Simulation summary

Within r2SCAN, Y on Ti's site in tetragonal SrTiO3 (I4/mcm) (charge -1, atom: Sr with 12 O at 2.60 to 2.99 Å, 3.4 Å from the defect) is found to have a ground-state partial charge on strontium from Bader analysis of 1.62 e and a shift in the QTAIM atomic charge of Sr from its value in the defect-free crystal of -0.01 e.

Within r2SCAN+rVV10, one Sr atom on free-standing graphene with a six-atom hole (one ring) whose 6 rim atoms each carry one H (where it lands) is found to have a Sr Bader charge of 1.09 e, a Hirshfeld magnetic moment of Sr of 0.43 Bohr magnetons, a total spin moment of the cell of 0.01 Bohr magnetons and a shortest Sr-C distance of 2.59 Å.

strontium interstitial in amorphous Si₃N₄ (net charge 0, mean of the cells) was studied in r2SCAN (remark: a learned potential made the glass), where its Q_Bader(Sr) at the saddle point of the migration path equals 1.47 e, its net spin moment at the migration saddle point equals 0 Bohr magnetons, its NN distance of Sr (migration transition state, TS) equals 2.21 Å and its host strain energy at the saddle point of the hop equals 8.11 eV.

strontium interstitial in amorphous SiO₂ (total cell charge +2, mean over cells of the lowest-energy site) was studied in r2SCAN (remark: a learned potential made the glass), where its Sr Bader charge equals 1.75 e and its total spin moment of the cell equals 0 Bohr magnetons.

Within r2SCAN, an extra Sr atom in organosilicate low-k glass (SiCOH) with one methyl group bonded to each Si (total cell charge +2, mean over cells of the lowest-energy site) (remark: the glass is a bond-switching model) is found to have a Sr Bader charge of 1.70 e and a total spin moment of the cell of 0 Bohr magnetons.

single Sr atom on suspended single-layer 1T-SnS₂ with one V_S in the top face (adatom site after deposition from below) was studied in r2SCAN+rVV10, where its Sr Bader charge equals 1.57 e, its Hirshfeld magnetic moment of Sr equals 0.00 Bohr magnetons, its total spin moment of the cell equals 0 Bohr magnetons and its shortest Sr-S distance equals 2.71 Å.

Within r2SCAN+rVV10, single Sr atom on freestanding pristine monolayer 1H-WS₂ (at the relaxed adatom position) is found to have a Sr Bader charge of 1.08 e and a shortest Sr-S distance of 2.96 Å.

single Sr atom on freestanding pristine hexagonal bilayer SiO₂ (at the relaxed adatom position) was studied in r2SCAN+rVV10, where its Sr Bader charge equals 0.91 e, its Hirshfeld magnetic moment of Sr equals 0.34 Bohr magnetons, its total spin moment of the cell equals 0 Bohr magnetons, its shortest Sr-O distance equals 2.73 Å and its shortest Sr-Si distance equals 3.42 Å.

one Sr atom on free-standing pristine monolayer h-BN (where it lands) was studied in r2SCAN+rVV10, where its Sr Bader charge equals 0.17 e, its Hirshfeld magnetic moment of Sr equals 0.00 Bohr magnetons, its total spin moment of the cell equals 0 Bohr magnetons, its shortest Sr-N distance equals 3.47 Å and its shortest Sr-B distance equals 3.75 Å.

Within rev-vdW-DF2, one Sr atom on a free-standing 1H-TaS₂ sheet with an isolated Ta vacancy (at the relaxed adatom position) is found to have a Sr Bader charge of 1.49 e, a Hirshfeld magnetic moment of Sr of 0.00 Bohr magnetons, a total spin moment of the cell of 0 Bohr magnetons and a shortest Sr-S distance of 2.67 Å.